Computed values

formula & symmetry & method & result & experiment \\
\hline
Ac$_{2}$HgO$_{4}$ & C2/m, No. 12 & r2SCAN meta-GGA & volume per atom 19.6 Å³ per atom & - \\
CaSc$_{4}$Sb$_{5}$ & Immm, No. 71 & r²SCAN+rVV10 & mean Bader effective charge Q$_{B}$ of Ca 1.37 e; mean Bader effective charge Q$_{B}$ of Sc 1.59 e; mean Bader effective charge Q$_{B}$ of Sb -1.54 e & - \\
ThSn$_{2}$F$_{8}$ & C2/m, No. 12 & r²SCAN+rVV10 & distance between the nearest tin and fluorine atoms 2.16 Å; distance between the nearest thorium and fluorine atoms 2.29 Å & - \\
CO2 & R-3c & r²SCAN+rVV10 shifted to the HSE06 gap & n(E ⊥ c) at 589 nm 1.52; index of refraction along c at a wavelength of 589 nm 1.54 & CO2 (cubic): refractive index = 1.4 (at 589 nm, solid CO2); CO2 (solid, Pa-3): refractive index = 1.41 (at 589 nm) \\